Simulation summary

Crystal, Space group, Case, Theory, Remark, Result
BaPdCuGa, R3m, -, HSE, -, V/N 23.8 Å³/atom
MgTaCo2, P4/mmm, -, PET-OMat-S (machine-learned potential), -, lowest optical-branch frequency at the BZ center (negative for an imaginary mode) 145.0 cm⁻¹
Ga2SSe2, I41md, -, DFT-LDA, -, heat of formation -0.57 eV/atom
Al3B2N4Sb, R3m, -, HSE, -, heat of formation -0.66 eV/atom
In2GaAlP4, P-4m2, -, GGA-PBEsol, -, C33 110.2 GPa; C44 51.06 GPa; VRH Poisson's ratio 0.279; H_V (empirical estimate) 5.929 GPa; longitudinal sound speed in the polycrystalline material 5.574 km s⁻¹; shear sound speed (polycrystalline) 3.088 km s⁻¹
AgAuCuZn, Pmmm, -, rMS-RPBEl, -, average DOS within approximately ±0.2 eV of the Fermi level 0.286 states/eV per atom; ⟨v_F⟩ 10.37 10⁵ m/s
Sc2GaN3, P3m1, -, r²SCAN, -, lowest optical-branch frequency at the BZ center (negative for an imaginary mode) 94.70 cm⁻¹
TiPtAuAg, I-4m2, -, GGA-PBEsol, -, "product of resistivity and electron mean free path, averaged over directions 22.87 10⁻¹⁶ Ω m²; product of resistivity and electron mean free path in the ab plane 20.12 10⁻¹⁶ Ω m²; c-axis resistivity–mean free path product 31.48 10⁻¹⁶ Ω m²; VRH Poisson's ratio 0.368; longitudinal sound speed in the polycrystalline material 4.262 km s⁻¹; shear sound speed (polycrystalline) 1.946 km s⁻¹"
ZrW2S5Se, Cm, +2.25% (001) biaxial strain, rVV10, -, V/N 21.4 Å³/atom
ordered AlSb0.5As0.5, P4/mmm, -, r2SCAN+SOC, -, V/N 21.0 Å³/atom
MgHg4SeTe4, Imm2, -, GAM, -, Voigt–Reuss–Hill shear modulus 12.05 GPa; Hill-averaged Young's modulus 31.68 GPa; VRH Poisson's ratio 0.314; longitudinal sound speed in the polycrystalline material 2.648 km s⁻¹; shear sound speed (polycrystalline) 1.379 km s⁻¹; Debye temperature from elastic wave velocities 137.7 K
CdSn3O4, Amm2, +1% (001) biaxial strain, HSE06+D3(BJ), -, lowest optical-branch frequency at the BZ center (negative for an imaginary mode) 77.01 cm⁻¹
PdNi2Al, P4/mmm, -, PET-OMat-S (machine-learned potential), without LO-TO splitting, top zone-centre optical mode 303 cm⁻¹
ZrPt2, Immm, -, r²SCAN, -, average DOS within approximately ±0.2 eV of the Fermi level 0.502 states/eV per atom; ⟨v_F⟩ 4.125 10⁵ m/s
ordered Mg0.5Zn0.5TlF3, Fm-3m, -, vdW-DF2, -, V/N 15.0 Å³/atom
SrPt5, P6/mmm, -1.2% (10-10) biaxial strain, GGA-PBEsol, -, average DOS within approximately ±0.2 eV of the Fermi level 0.580 states/eV per atom; ΔE vs. the undeformed cell 5.435 meV per atom; mean in-plane stress σ_∥ (positive = tensile) -4.101 GPa